First-principles data

TiCoAl (space group I4mm), (100) surface, 5.6 Å film; DFT-PBEsol; total magnetic moment per atom 0.2 μB per atom
Fe5Co2(10-11) (space group R-3m), 10.1 Å thick; DFT-PBEsol; total magnetic moment per atom 2.4 μB per atom
NaCeSe2 (space group R-3m); MS0; total magnetic moment per atom 0.2 μB per atom
MnPd4 (space group I4/m); r2SCAN+SOC (remark: not the ground state); total magnetic moment per atom 1.1 μB per atom
DyTiGe, (001) film, about 8 Å thick, with Sc for the outermost Dy; rev-vdW-DF2+U; total magnetic moment per atom 0.0 μB per atom
VNi2Al(110) (space group P4/mmm), 3.7 Å thick; DFT-HSE06; total magnetic moment per atom 0.6 μB per atom
trirutile Ta2VO6(100), 7.1 Å thick; DFT-HSE06 (remark: not the ground state); total magnetic moment per atom 0.3 μB per atom
KPrTe2 (space group R-3m); PBEsol+U; total magnetic moment per atom 0.5 μB per atom
Fe13In3 (space group Amm2); DFT-PBEsol; total magnetic moment per atom 1.9 μB per atom
double perovskite La2ZnIrO6; HSE12s; total magnetic moment per atom 0.1 μB per atom
MoMnIrSi (space group F-43m); PBEsol+SOC (remark: doubtful); total magnetic moment per atom 0.5 μB per atom
Ni3In(0001) (space group P63/mmc), 10.4 Å thick; DFT-HSE06; total magnetic moment per atom 0.5 μB per atom
WIrCo2 (space group Cmcm), (010) surface, 8.9 Å film; DFT-r2SCAN; total magnetic moment per atom 0.6 μB per atom
Nb2VSe4 (space group C2/m), (010) surface, 8.6 Å film; DFT-HSE06 (remark: not the ground state); total magnetic moment per atom 0.4 μB per atom
L12 Fe3Ga(311), 4.3 Å thick; DFT-HSE06; total magnetic moment per atom 2.2 μB per atom
Hf2TiCrN4 (space group I-4m2); DFT-HSE06; total magnetic moment per atom 0.4 μB per atom